crystal, symmetry, system, method, ΔV/V [%]
Ga7Te10, R32, at 8 GPa, DFT-r2SCAN, -17.99
rhombohedral S₃SnSr, R3m, at 1.5 GPa, rev-vdW-DF2, -2.632
BaTiV2O8, I-4m2, at 6 GPa, DFT (LDA), -4.155
Ti2TaCu3, P3m1, at 5 GPa, DFT-PBEsol, -3.337
tetragonal O₄SiTi, I4₁md, at 1.5 GPa, DFT-PBE, -0.659
rhombohedral CoRuSi₄, R-3m, at 6 GPa, DFT-PBEsol, -2.961
HfSnSSe3, P3m1, at 4.5 GPa, PBE+D3(BJ), -9.225
tetragonal AgBiBr₅Cs₂I, I4mm, at 2 GPa, DFT-PBEsol, -6.241
rhombohedral Hf₃N₅Zr₂, R-3m, at 12 GPa, DFT-r2SCAN, -3.926
tetragonal CdH₂Li, P4/mmm, at 10 GPa, DFT-r2SCAN, -14.77
tetragonal Ba₂O₆SnTi, P4/mmm, at 10 GPa, DFT-PBEsol, -5.236
tetragonal BaTiO3, P4mm, at 5 GPa, DFT-PBE, -4.518
CdI2-type PdTe₂, -, at 1.5 GPa, DFT-PBEsol, -2.076
Ca2TiCrO6, P4/mmm, at 12 GPa, DFT-PBE, -5.771
tetragonal O₂PbTeTi, I4mm, at 10 GPa, DFT-PBEsol, -9.214
rhombohedral AlGaO₃, R-3, at 4 GPa, DFT-PBE, -1.783